DFT results

## amorphous 3:2:1 indium-gallium-zinc oxide, O atom (bonded to 1 In and 2 Ga; 3.93 Å from the defect) at an O vacancy (charge +2; the missing O was bonded to 1 In and 2 Ga; nearest metals In at 1.9 Å, Ga at 2.2 Å, Ga at 2.7 Å, Ga at 3.4 Å and Ga at 3.5 Å)
HSE06 on r2SCAN geometries results
remark: such values missed their lab check; a learned potential made the glass; includes a lasting rearrangement of the glass
¹⁷O NMR quadrupolar coupling parameter C_Q: 4.23 MHz